Simulation summary

According to r2SCAN, Nb2FeB2H (space group P4/mbm) has a total magnetic moment per atom of 0.00 μ_B/atom.
At the r2SCAN with spin-orbit coupling level, LuHBr2 (space group R3m) shows a VB-edge spin splitting Δ_v from r2SCAN of 0.000 meV, a r2SCAN Rashba coefficient α_R at the valence band maximum of 0.00 eV Å, a conduction-band-edge spin splitting calculated with r²SCAN of 32 meV and a ΔE_valley (VBM, r2SCAN) of 0.000 meV.
According to r2SCAN, NaEuO2 (space group R-3m) (remark: the magnetic order is undecided) has a maximum local magnetic moment of 5.98 μB, a magnetisation μ_0M of 1.21 T and an energy change from FM to the most stable non-FM ordering of 0.0 meV per magnetic atom.
At the r2SCAN+rVV10 level, Ba2HgBi2 (space group Ibam) shows a bulk modulus of 32 GPa.
At the r2SCAN+D4 level, Sb4H3Cl9 (space group Pm) shows a lowest zone-center optical phonon frequency of 18 cm-1 and a highest phonon frequency at Γ with the non-analytical term correction of 1925 cm-1.
At the r2SCAN+rVV10 level, KCu4Br5 (space group I-4) shows a theoretical density of 4.54 g/cc, a ΔE vs. competing phases of 90 meV/atom and an atomisation energy per atom of 3.08 eV atom⁻¹.
At the r2SCAN level, the (112) surface of D022 VAl3 (space group I4/mmm) shows a γ_surf of 1.71 J/m2.
According to r2SCAN, LuAsTe (space group P4/nmm) has a total magnetic moment per atom of 0.00 μ_B/atom.
According to r2SCAN, Zr3B2S2 (space group P-6m2) has a total magnetic moment per atom of 0.00 μ_B/atom.
At the r2SCAN+rVV10 level, TiSbTe2 (space group P-3m1) (element: Sb) shows a principal EFG component V_zz at Sb of -3.97 10²¹ V/m², an asymmetry parameter of the electric field gradient at the antimony site of 0.00, a ¹²¹Sb quadrupole coupling constant of 52.10 MHz and a highest nuclear quadrupole resonance frequency of ¹²¹Sb of 15.6 MHz.
According to AFQMC on cohesion (against r2SCAN+rVV10), TeSeO4 (space group P2_1) has an AFQMC correction to the cohesive energy of -0.17 eV atom⁻¹.
At the r2SCAN level, TlTaO3 (space group Fd-3m) shows a heat of formation of -2.48 eV atom⁻¹.
At the r2SCAN+U level, Li5Cr9Mo2O19 (space group P1) shows a volume of 9.7 Å³/atom.
According to PBE, CoFeF6 (space group R-3) has a total magnetic moment per atom of 0.12 μ_B/atom.
At the r2SCAN+rVV10 level, NdAgSb2 (space group P4/nmm) shows an energy release (−ΔE) on reactive uptake of N2 of 0.30 eV per molecule.
According to r2SCAN+rVV10, TmBi2O4Cl (space group P4/mmm) has a theoretical density of 8.82 g/cc and a ΔE vs. competing phases of -73 meV/atom.